| compound | space group | case | method | remark | result |
|---|---|---|---|---|---|
| pre-reaction complex of the gas-phase protonolysis MoO₂F₂ + CH₃CH(CH₃)OH → MoO₂(CH₃CH(CH₃)O)F + HF | - | calculated as a singlet | r²SCAN-D4//ωB97X-D3(BJ) | not checked against measurements | enthalpy at 298 K with respect to the infinitely separated reactants -67.7 kJ/mol |
| trigonal Ni₂Al₃ | P3̄m1 | tin at the aluminum position (Sn_{Al}), most favorable crystallographically distinct site | r2SCAN | not checked against measurements | solution energy of Sn relative to bulk Sn and bulk Al 0.69 eV |